First-principles data

* MgTiCl6 (R3): r2SCAN+rVV10 computed electronic band gap 2.45 eV
* tetragonal NaBa$_2$BiO (sodium barium bismuth oxide) (P4/mmm): r2SCAN+rVV10 computed minimum direct band gap 0.06 eV
* cubic SrTh(O$_2$)$_3$ (Pm-3): DFT (r2SCAN) computed minimum direct band gap 3.45 eV
* tetragonal Ir-In-Ga compound IrInGa$_2$ (P4$_2$/mnm): DFT (r2SCAN) net magnetization 0.00 Bohr magnetons per atom
* rhombohedral AlGePo (R-3m): rev-vdW-DF2 computed electronic band gap 0.00 eV
* SrAg2Si2 (I4/mmm): PBEsol, quasi-harmonic to first order average linear thermal expansion coefficient at room temperature (PBEsol) 15.3 ppm/°C, average α$_L$ (PBEsol, 300–1000 K) 16.0 ppm/°C, average Grüneisen parameter at room temperature (PBEsol) 1.88
* rhombohedral MgPd$_5$Al$_3$Si (magnesium palladium aluminum silicide) (R3m): DFT (r2SCAN) E$_{form}$ -0.77 eV per atom
* SbSiTe3 (R-3): r2SCAN+rVV10 E$_{form}$ -0.14 eV per atom
* monoclinic Ag$_2$IF·H$_2$O (P2$_1$): r2SCAN+rVV10 net magnetization 0.00 Bohr magnetons per atom
* tetragonal Cs$_2$AlH$_5$ (cesium aluminum hydride) (I4mm): mBJ computed mBJ band gap 4.56 eV
* NdRh2BeB (No. 22): DFT (r2SCAN) E$_{form}$ -0.69 eV per atom
* triclinic PbGeBr$_2$Cl$_2$ (P1): a learned potential, harmonic, on a structure that the potential relaxed and DFT didn't minimum optical mode frequency at Γ from a machine-learning force field (MLFF, imaginary modes negative) 43 cm^-1, MLIP highest zone-center phonon frequency without the non-analytical correction 258 cm^-1, lowest phonon frequency at cell-doubling wavevectors from a machine-learning potential (negative if imaginary) 20 cm^-1, most negative phonon frequency (MLIP, 0 if no imaginary modes) 0 cm^-1, maximum phonon frequency (machine-learning potential) 289 cm^-1, first moment of the normalised phonon DOS from a machine-learned potential 110 cm^-1
* CsCaF3 (P63/mmc): a learned potential, harmonic, on a structure that the potential relaxed and DFT didn't minimum optical mode frequency at Γ from a machine-learning force field (MLFF, imaginary modes negative) -38 cm^-1, MLIP highest zone-center phonon frequency without the non-analytical correction 464 cm^-1, lowest phonon frequency at cell-doubling wavevectors from a machine-learning potential (negative if imaginary) -40 cm^-1, most negative phonon frequency (MLIP, 0 if no imaginary modes) -40 cm^-1, maximum phonon frequency (machine-learning potential) 464 cm^-1
* ThOTe (P4/nmm): rev-vdW-DF2 E$_{form}$ -2.74 eV per atom
* cubic Hg$_2$Nb$_2$O$_6$Se (Fd-3m): DFT (r2SCAN) volume per atom 14.5 Å3/atom
* YCI (C2/m): r2SCAN+D4 net magnetization 0.00 Bohr magnetons per atom
* hexagonal RbLuI$_3$ (rubidium lutetium iodide) (P6$_3$/mmc): r2SCAN+rVV10 net magnetization 0.00 Bohr magnetons per atom
* SnH2B2O5 (Cm): r2SCAN+rVV10 ρ 3.95 g/cm³, E$_{coh}$ per atom 5.39 eV per atom
* tetragonal MnFe$_2$As (manganese iron arsenide) (P4/mmm): DFT (r2SCAN) maximum local magnetic moment 3.31 μB, saturation magnetization 1.96 T, absolute DOS spin polarization at E$_F$ 29 %, magnetic energy difference ΔE = E$_{other}$ − E$_{FM}$ (lowest-energy other order) 25.1 meV per magnetic atom
* rhombohedral In$_2$SbTe (R-3m): DFT (r2SCAN) spectral bandwidth of optical hyperbolicity 0.00 eV, metric chroma (C*) 7, lightness index L* 84, red–green coordinate a* -6, b* component in CIE L*a*b* color space 3, lowest plasma energy E$_p$ over electric-field directions 5.31 eV
* SrHBr (P4/nmm): G0W0@r2SCAN (with r2SCAN's spin-orbit coupling added) computed lowest direct energy gap at the G0W0 level including spin–orbit interaction 6.13 eV, lowest direct bandgap relative to the fundamental bandgap (one-shot GW with spin-orbit interaction) 0.00 eV
* hexagonal NaPbP (sodium lead phosphide) (P6$_3$mc): r2SCAN+rVV10 wavenumber of the softest optical phonon 30 cm^-1, maximum phonon frequency ω$_{max}$ at Γ (with NAC) 291 cm^-1, frequency of Na vibrating in phase with its periodic images 142 cm^-1
* Sr2OsH6 (Fm-3m): r2SCAN+rVV10 E$_{form}$ -0.69 eV per atom
* rhombohedral TiGe$_2$O$_6$ (R3): r2SCAN+rVV10 net magnetization 0.00 Bohr magnetons per atom
* tetragonal CaZrF$_6$ (calcium hexafluorozirconate) (P4$_2$/m): DFT (PBEsol) net magnetization 0.00 Bohr magnetons per atom
* cubic Zn-Al compound ZnAl$_7$ (Fm-3m), compare: elements: BEEF-vdW E$_f$ (BEEF-vdW) 0.020 eV per atom, Bayesian error estimate for the energy of formation (BEEF-vdW) 0.005 eV per atom
* monoclinic RbSn(CO$_3$)F (Cm): DFT (r2SCAN) ρ 3.75 g/cm³, E$_{coh}$ per atom 4.88 eV per atom
* trigonal KNi$_2$CoO$_6$ (potassium nickel cobalt oxide) (P-31m), temperature: 300: Boltzmann equation in PET-MAD, on a structure that the potential relaxed and DFT didn't average lattice thermal conductivity at room temperature from the Boltzmann transport equation with a machine-learned potential 31.62 W m⁻¹ K⁻¹, largest eigenvalue of the κ$_l$ tensor at room temperature (MLIP + BTE) 46.63 W m⁻¹ K⁻¹, κ$_L$ along the lowest-κ direction at room temperature (MLIP, BTE) 1.60 W m⁻¹ K⁻¹, lattice thermal conductivity anisotropy ratio κ$_{max}$/κ$_{min}$ at room temperature (BTE, machine-learned potential) 29.20, average isotopically pure lattice thermal conductivity at room temperature (BTE, machine-learning potential) 33.56 W m⁻¹ K⁻¹, average phonon broadening relative to mode frequency at room temperature from the BTE with a machine-learning force field 0.9 %
* triclinic La$_{17}$Sc$_{15}$O$_{48}$ (lanthanum scandium oxide) (P-1): DFT (r2SCAN) ε(0) 34.4
* Li2MnWO6 (No. 146): r2SCAN+U net magnetization 0.00 Bohr magnetons per atom
* KCoC4O4 (P-43m): a learned potential, harmonic, on a structure that the potential relaxed and DFT didn't minimum optical mode frequency at Γ from a machine-learning force field (MLFF, imaginary modes negative) -25 cm^-1, MLIP highest zone-center phonon frequency without the non-analytical correction 2044 cm^-1, lowest phonon frequency at cell-doubling wavevectors from a machine-learning potential (negative if imaginary) -26 cm^-1, most negative phonon frequency (MLIP, 0 if no imaginary modes) -26 cm^-1, maximum phonon frequency (machine-learning potential) 2052 cm^-1
* PbGa2Br8 (C2/m): rev-vdW-DF2 volume per atom 34.7 Å3/atom